DFT results

MgYAu₂ [Fm3̄m], In_Au, 1 in 16 / HSE06 hybrid DFT / ΔE_sub 0.67 eV
In₃Ga₃Se₈ [R3̄m], S_Se (next to 2 Ga and 2 In), 1 in 16 / r2SCAN+D3(BJ)-ATM+SOC (remark: doubtful: it includes the strain energy of another functional's geometry) / ΔE_sub -0.22 eV
FeAl₆Si₂ [P6̄2m], Ge_Si, 1 in 6 / HSE06 hybrid DFT (remark: doubtful: it includes the strain energy of another functional's geometry) / ΔE_sub -0.07 eV
K₃H₂F [I4/mmm], O_F, 1 in 9 / HSE06 hybrid DFT / ΔE_sub 4.16 eV
2H-NbSe₂, O_Se, 1 in 16 / rVV10 / ΔE_sub -2.21 eV
K₂Sc₂Bi₂Se [I4/mmm], Cl_Se, 1 in 5 / DFT (PBEsol) / ΔE_sub -0.04 eV
Cd₂ZnSSe₂ [Pm], Te_Se (site 3 of 4), 1 in 8 / PET-OMat-S (machine-learned potential) / ΔE_sub 0.55 eV
CuHgF₅ [C2/m], Cd_Hg, 1 in 4 / DFT (PBEsol) / ΔE_sub -2.15 eV
ZrRh₃B [Pm3̄m], Au_Rh, 1 in 24 / r2SCAN meta-GGA / ΔE_sub 2.71 eV
MgBeSi₂P₄ [I4̄], Sb_Si (site 2 of 2), 1 in 10 / MACE-MPA-0 (machine-learned potential) / ΔE_sub 1.05 eV
Bi₂Sb₂Se₃Te₃, S_Se (3-fold site) in a sheet, 1 in 6 / r2SCAN meta-GGA / ΔE_sub 0.11 eV
Sr2NiCuSb2 [P-6m2], Al substituting for Ni, 1 in 4 / vdW-DF2 (remark: doubtful: it includes the strain energy of another functional's geometry) / ΔE_sub -0.15 eV
YInGeS₄ [P2₁], Zr_Y, 1 in 4 / DFT-LDA (remark: doubtful: it includes the strain energy of another functional's geometry) / ΔE_sub 1.87 eV
In3Se4 [P-43m], S substituting for Se, 1 in 16 / optPBE-vdW (remark: doubtful: it includes the strain energy of another functional's geometry) / ΔE_sub -0.19 eV
VPd₅As [P4/mmm], Ag_Pd (11-fold site), 1 in 20 / SevenNet-l3i5 (machine-learned potential) / ΔE_sub 0.92 eV
YAu4Zn3 [R-3m], Sc substituting for Y, 1 in 4 / OFR2 (remark: doubtful: it includes the strain energy of another functional's geometry) / ΔE_sub 0.59 eV